[PET-MAD-S 1.6 (machine-learned potential)] rhombohedral MgGe2 [R-3m]: elastic modulus C44 = 27.25 GPa, Voigt-Reuss-Hill Poisson ratio ν_VRH = 0.275, speed of sound (longitudinal, polycrystalline) = 4.701 km/s, polycrystalline shear wave velocity = 2.621 km/s, ΘD (elastic) = 317.9 K
[PET-OMat-S (machine-learned potential)] rhombohedral Na3InCl6 [R3]: elastic modulus C44 = 8.65 GPa, Voigt-Reuss-Hill Poisson ratio ν_VRH = 0.324, speed of sound (longitudinal, polycrystalline) = 3.568 km/s, polycrystalline shear wave velocity = 1.821 km/s, ΘD (elastic) = 204.6 K
[PET-OMat-S (machine-learned potential)] HfZrVSe6 [P3m1]: elastic modulus C44 = 4.15 GPa, Voigt-Reuss-Hill Poisson ratio ν_VRH = 0.406, speed of sound (longitudinal, polycrystalline) = 2.128 km/s, polycrystalline shear wave velocity = 0.848 km/s, ΘD (elastic) = 98.53 K
[PET-OMat-S (machine-learned potential)] Ga4Al3P6As [R3m]: elastic modulus C44 = 41.55 GPa, Voigt-Reuss-Hill Poisson ratio ν_VRH = 0.242, HV (empirical estimate) = 7.099 GPa, speed of sound (longitudinal, polycrystalline) = 6.317 km/s, polycrystalline shear wave velocity = 3.684 km/s, ΘD (elastic) = 439.2 K
[SevenNet-0 (machine-learned potential)] tetragonal AgZnAsO4 [I-4]: elastic modulus C44 = 22.25 GPa, Voigt-Reuss-Hill Poisson ratio ν_VRH = 0.338, speed of sound (longitudinal, polycrystalline) = 3.806 km/s, polycrystalline shear wave velocity = 1.885 km/s, ΘD (elastic) = 252.2 K
[SevenNet-l3i5 (machine-learned potential)] rhombohedral ZnIrH6 [R-3] (remark: doubtful: it relaxed to a cell whose proportions differ from the given one's by over 8%): elastic modulus C44 = 14.86 GPa, Voigt-Reuss-Hill Poisson ratio ν_VRH = 0.260, speed of sound (longitudinal, polycrystalline) = 3.084 km/s, polycrystalline shear wave velocity = 1.756 km/s, ΘD (elastic) = 267.0 K
[PET-MAD-S 1.6 (machine-learned potential)] trigonal Sr5PbTe6 [P-31m]: elastic modulus C44 = 26.72 GPa, Voigt-Reuss-Hill Poisson ratio ν_VRH = 0.256, speed of sound (longitudinal, polycrystalline) = 3.509 km/s, polycrystalline shear wave velocity = 2.009 km/s, ΘD (elastic) = 198.7 K
[EAM (force field)] tetragonal Fe3Pt2Ni3 [P-4m2]: elastic modulus C44 = 98.92 GPa, Voigt-Reuss-Hill Poisson ratio ν_VRH = 0.383, speed of sound (longitudinal, polycrystalline) = 4.333 km/s, polycrystalline shear wave velocity = 1.886 km/s, ΘD (elastic) = 279.7 K
[PET-OMat-S (machine-learned potential)] Pb4SnSe2Te3 [R-3m]: elastic modulus C44 = 32.44 GPa, Voigt-Reuss-Hill Poisson ratio ν_VRH = 0.292, speed of sound (longitudinal, polycrystalline) = 2.954 km/s, polycrystalline shear wave velocity = 1.601 km/s, ΘD (elastic) = 166.3 K
[PET-OMat-S (machine-learned potential)] Cs2K2ZnBi2 [R-3m]: elastic modulus C44 = 3.20 GPa, Voigt-Reuss-Hill Poisson ratio ν_VRH = 0.273, speed of sound (longitudinal, polycrystalline) = 2.038 km/s, polycrystalline shear wave velocity = 1.139 km/s, ΘD (elastic) = 101.5 K
[r2SCAN+D3(BJ)] tetragonal CClSb [I4mm], 1.5 GPa: elastic modulus C44 = -3.66 GPa
[PET-MAD-S 1.6 (machine-learned potential)] tetragonal HfTiTl4Al6 [I-42m]: elastic modulus C44 = 32.16 GPa, Voigt-Reuss-Hill Poisson ratio ν_VRH = 0.268, speed of sound (longitudinal, polycrystalline) = 3.787 km/s, polycrystalline shear wave velocity = 2.133 km/s, ΘD (elastic) = 258.6 K
[SevenNet-0+D3(BJ) (machine-learned potential)] rhombohedral ZrTiPt2Si2 [R3m]: elastic modulus C44 = 21.43 GPa, Voigt-Reuss-Hill Poisson ratio ν_VRH = 0.440, speed of sound (longitudinal, polycrystalline) = 4.643 km/s, polycrystalline shear wave velocity = 1.523 km/s, ΘD (elastic) = 198.1 K
[PET-OMat-S (machine-learned potential)] rhombohedral SrCoCuZn [R3m], constrained to the SrPdCuZn lattice: elastic modulus C44 = 10.58 GPa, Voigt-Reuss-Hill Poisson ratio ν_VRH = 0.257, speed of sound (longitudinal, polycrystalline) = 3.351 km/s, polycrystalline shear wave velocity = 1.916 km/s, ΘD (elastic) = 226.1 K
[MACE-MPA-0 (machine-learned potential)] trigonal ScPbIO6 [P312]: elastic modulus C44 = 34.29 GPa, Voigt-Reuss-Hill Poisson ratio ν_VRH = 0.302, speed of sound (longitudinal, polycrystalline) = 4.842 km/s, polycrystalline shear wave velocity = 2.579 km/s, ΘD (elastic) = 344.8 K
[MACE-MPA-0 (machine-learned potential)] Nb2Ir2GaBi [I-42d], on the lattice of Nb2Co2GaBi: elastic modulus C44 = 51.48 GPa, Voigt-Reuss-Hill Poisson ratio ν_VRH = 0.430, speed of sound (longitudinal, polycrystalline) = 5.527 km/s, polycrystalline shear wave velocity = 1.934 km/s, ΘD (elastic) = 253.1 K